Calculated properties

Q: What does optB88-vdW//r2SCAN+rVV10 give for the reaction Mo(CO)6 → Mo(CO)5* + CO* at a full inhibitor layer of benzenethiol (bound by PhSH → C6H5S* + ½ H2; 2.8 per nm²), less one molecule per cell, on bare TiN(100) surface (simulation cell cross-section 1.78 nm²) (remark: not checked against measurements; the inhibitors move aside, over an unknown barrier)?
A: The transition-state energy relative to the separated reactants is -0.03 eV, the shift of the transition-state energy by the inhibitor, inhibited less uninhibited surface, each at its best site is 0.79 eV and the energy change of reaction from isolated reactants to adsorbed products is -0.97 eV.

Task: estimate the r2SCAN+rVV10 result for the reaction O-H* + Hf(NMe2)4 → O-Hf(NMe2)3* + HNMe2 (Hf(NMe2)4 = tetrakis(dimethylamido)hafnium) at a full inhibitor layer of benzoic acid (bound by PhCOOH + OH* → C7H5O2* + H2O; 5.0 per nm²), less one molecule per cell, on amorphous HfO2 with 6.7 OH per nm² (1.19 nm² cell) (remark: not checked against measurements; a higher saddle may lie on the way; a surface atom is drawn up, over an unknown barrier; an unconfirmed saddle; one patch of a glass that a learned potential made; the inhibitors move aside, over an unknown barrier).
Answer: transition-state energy relative to the separated reactants 1.85 eV, activation barrier from the adsorbed state 2.60 eV and shift of the transition-state energy by the inhibitor, inhibited less uninhibited surface, each at its best site 3.90 eV

Task: estimate the optB88-vdW//r2SCAN+rVV10 result for the reaction W-[C4H11Si]* + HfCl4 → W-HfCl3* + [C4H11Si]Cl at a full inhibitor layer of butylsilane (bound by SiH3(nBu) → SiC4H11* + ½ H2; 4.7 per nm²) on bare W(110) surface (simulation cell cross-section 1.48 nm²) (remark: not checked against measurements; from a constrained structure, not a true saddle).
Answer: transition-state energy relative to the separated reactants 2.54 eV and activation barrier from the adsorbed state 3.03 eV

Q: What does rev-vdW-DF2//r2SCAN+rVV10 give for the reaction Ru(tmm)(CO)3 → Ru(CO)3* + tmm* (Ru(tmm)(CO)3 = tricarbonyl(trimethylenemethane)ruthenium) at a full inhibitor layer of aniline (bound by aniline → C6H6N* + ½ H2; 3.7 per nm²) on bare Cu(110) (1.08 nm² cell) (remark: not checked against measurements; a surface atom is drawn up, over an unknown barrier; from a constrained structure, not a true saddle)?
A: The transition-state energy relative to the separated reactants is 3.91 eV, the activation barrier from the adsorbed state is 4.43 eV and the shift of the transition-state energy by the inhibitor, inhibited less uninhibited surface, each at its best site is 5.66 eV.

Task: estimate the r2SCAN+rVV10 result for the reaction Hf(NMe2)4 → C8H23HfN4* + H* (by C-H scission; Hf(NMe2)4 = tetrakis(dimethylamido)hafnium) at a full inhibitor layer of 1-hexene (bound by BuCHCH2 → C6H11* + ½ H2; 4.4 per nm²), less one molecule per cell, on bare Ru(0001) surface (simulation cell cross-section 1.57 nm²) (remark: not checked against measurements).
Answer: transition-state energy relative to the separated reactants 0.12 eV, activation barrier from the adsorbed state 1.18 eV, shift of the transition-state energy by the inhibitor, inhibited less uninhibited surface, each at its best site 3.69 eV and energy change of reaction from isolated reactants to adsorbed products -0.53 eV